## La2CoCuO6 (R-3), (11-20) surface, 10.9 Å film
r²SCAN results
remark: doubtful
surface formation energy: 1.0 J m⁻²

## vanadium aluminum carbide MAX phase, substitutional manganese on the vanadium site (Mn_V), 1 in every 16 substituted
MACE-MPA-0 (machine-learned potential) results
substitution energy E_sub: 0.9 eV

## tetragonal Sc6AlSn (P4/mmm), substitutional cadmium on the tin site (Cd_Sn), 1 in every 4 substituted
r²SCAN results
substitution energy E_sub: 1.1 eV

## A15 Mo3Al (Pm-3n), Li substituting for Mo, 1 in 24
r²SCAN results
mean density of states in a window of roughly ±0.4 eV centred on EF: 0.494 states/eV per atom

## rhombohedral ordered In0.25Al0.75As0.75Sb0.25 (R3m)
PET-OMAD-S (machine-learned potential) results
remark: without LO-TO splitting
highest Γ-point phonon frequency: 356 1/cm

## orthorhombic Sr2AgGa4Ge3 (C222), substitutional silicon on the germanium site (Si_Ge) (4-fold site), 1 in every 9 substituted
SOGGA results
substitution energy E_sub: 0.2 eV

## tetragonal NdCoAsO(101) surface (P4/nmm), 3.5 Å thick film
PBEsol+SOC results
remark: doubtful: the run may have ended in a false, metastable or unconverged electronic or spin state
net magnetic moment μ: 0.8 μB/atom

## Ba2NiSbO6 (I4/mmm), Sr substituting for Ba, 1 in 6
r2SCAN+SOC results
mean density of states in a window of roughly ±0.4 eV centred on EF: 0.175 states/eV per atom

## monoclinic ordered GaAs0.5Sb0.5 (Cm), substitutional aluminum on the gallium site (Al_Ga) (site 4 of 8), 1 in every 24 substituted
r2SCANh results
calculated maximum gap around the Fermi energy: 0.282 eV
calculated occupied-unoccupied gap: 0.282 eV
experiment: undoped GaAs0.5Sb0.5 (alloy, F-43m): band gap 0.81 eV

## trigonal Hf3Se4Te2 (P3m1), neutral tellurium vacancy (V_Te) (site 2 of 2), 36-site supercell, all Δμ = 0 relative to the elemental phases
PET-OMat-S (machine-learned potential) results
remark: doubtful: it includes the strain energy of another functional's geometry
formation energy: 2.5 eV

## rhombohedral Ag4Cu3Al(11-20) surface (R3m), 4.2 Å thick film
r²SCAN results
work function φ: 4.4 eV

## tetragonal VNbO4 (I41/a)
HSE results
calculated VBM–CBM gap: 2.3 eV

## orthorhombic Y3SbO7 (Cmcm), substitutional hafnium on the yttrium site (Hf_Y) (8-fold site), 1 in every 12 substituted
GGA-PBEsol results
calculated maximum gap around the Fermi energy: 2.354 eV
calculated occupied-unoccupied gap: 0.000 eV

## monoclinic La4SbP2Se (P2/m), substitutional carbon on the phosphorus site (C_P) (site 1 of 2), 1 in every 8 substituted
GGA-PBEsol results
substitution energy E_sub: 4.0 eV

## cubic Ta6SnAu (Pm-3)
LDA results
mean density of states in a window of roughly ±0.4 eV centred on EF: 1.203 states/eV per atom

## tetragonal LaPb(001) surface (I41/amd), 11.0 Å thick film
r²SCAN results
work function φ: 2.9 eV

## orthorhombic MoRuAl4(010) surface (Cmmm), 4.2 Å thick film
GGA-PBEsol results
average nearest-neighbor distance: 2.572 angstrom
film thickness measured between the outermost atomic centers: 2.563 angstrom
shortest interatomic distance: 2.561 angstrom

## Zr3VIn2C2 (P3m1), (11-20) surface, 8.1 Å film
r²SCAN results
average nearest-neighbor distance: 2.321 angstrom
film thickness measured between the outermost atomic centers: 6.757 angstrom
shortest interatomic distance: 1.934 angstrom

## perovskite calcium hafnate, neutral hafnium vacancy (V_Hf), 40 atoms/cell
r2SCAN+D3(BJ)-ATM results
total magnetization of the cell: 4 μB
largest atomic spin magnetic moment: 0.715 μB

## 1T-PdSe2 (P-3m1), (11-20) surface, 9.4 Å film
r2SCAN+rVV10 results
mean density of states in a window of roughly ±0.2 eV centred on EF: 0.225 states/eV per atom

## Ru4Zn2SnGe (P4/mmm)
r2SCAN+rVV10+SOC results
mean density of states in a window of roughly ±0.4 eV centred on EF: 0.866 states/eV per atom

## tetragonal Sr2CuO2ClBr (I4mm)
MACE-MPA-0 (machine-learned potential) results
elastic modulus C44: 21.12 GPa
Poisson's ratio (Voigt–Reuss–Hill average): 0.255
aggregate compressional wave velocity VP: 4.339 km s⁻¹
vt (polycrystal): 2.489 km s⁻¹
θD^el: 303.9 K

## ScHf2Zr3N6 (C2/m), (010) surface, 9.6 Å film
r²SCAN results
work function φ: 2.9 eV

## BaSrBiAt (R3m), neutral Sr vacancy, 28-atom cell
DSH results
calculated occupied-unoccupied gap: 1.064 eV
total magnetization of the cell: 2 μB
largest atomic spin magnetic moment: 0.259 μB

## hexagonal LiBeAs(11-20) surface (P63mc), 7.7 Å thick film
r2SCAN+D4 results
calculated VBM–CBM gap: 1.2 eV

## chalcopyrite CuInS2 (I-42d)
HSE12s results
calculated maximum gap around the Fermi energy: 1.424 eV
calculated occupied-unoccupied gap: 1.424 eV
experiment: band gap 1.5 eV (chalcopyrite, 298 K)

## orthorhombic AlGa2N3(100) surface (Cmc21), 4.7 Å thick film
MACE-MPA-0 (machine-learned potential) results
surface formation energy: 1.7 J m⁻²

## Zr2CoGe (P21/m), (001) surface, 20.6 Å film
r2SCAN+rVV10 results
surface formation energy: 2.0 J m⁻²

## monoclinic La3Ag4Sn2Ge2(110) surface (C2/m), 19.4 Å thick film
HSEsol results
calculated VBM–CBM gap: 0.0 eV

## Sc2Fe2CSn2 (C2/m), (010) surface, 5.1 Å film
r2SCAN+rVV10 results
mean density of states in a window of roughly ±0.2 eV centred on EF: 0.476 states/eV per atom
electron spin polarization in an energy window around EF: -14.63 %
largest atomic spin magnetic moment: 2.419 μB

## Ca2AsI (R-3m), neutral Ca vacancy, 28-atom cell, from the pure elements
r²SCAN results
formation energy: 4.7 eV

## rhombohedral Ru2Ni2Cu3(11-20) surface (R3m), 6.4 Å thick film
GGA-PBEsol results
surface formation energy: 2.5 J m⁻²